First-principles data

[transition-state theory on HSE06-D3(BJ)//r2SCAN+rVV10] model of the native oxide film on cobalt, wurtzite CoO(0001) with bridging OH at a surface density of 5.7 nm⁻², reaction Ru(tmm)(CO)3 → Ru(tmm)(CO)2* + CO (Ru(tmm)(CO)3 = tricarbonyl(trimethylenemethane)ruthenium) at a full inhibitor layer of acetylacetone (enol) (bound by Hacac + OH* → C5H7O2* + H2O; 2.8 per nm²), less one molecule per cell,, cell footprint 1.40 nm², gas pressure set to 10 Pa (remark: not checked against measurements; from a constrained structure, not a true saddle; with estimated vibrations): log k (base 10, k in s⁻¹) for the surface reaction from the adsorbed state at 250 °C = -6.1
[DD-RSH-CAM] zinc-blende GaSb, point defect Ru(Ga): highest stable defect charge state = 1 e
[harmonic transition-state theory on RPBE//rev-vdW-DF2] elementary step CH3C(C)OH* + * → CH2C(C)OH* + H* on Rh(211): log10(k1/s⁻¹), forward step, T = 200 °C = 7.3, log10(k1/s⁻¹), forward step, T = 300 °C = 8.2, log10(k1/s⁻¹), forward step, T = 400 °C = 8.8, log10 of the site-normalized backward rate constant in s⁻¹ at unit coverages, 300 °C = 6.8
[RPBE//rev-vdW-DF2] the reaction Pt(CH3)2* + H* → Pt(CH3)* + CH4* on Si-terminated PtSi(011) (axes b < a < c) (remark: this method puts whole depositions too far uphill; a pose with a barely broken bond is lower): reaction energy for separately adsorbed reactants and products = 0.01 eV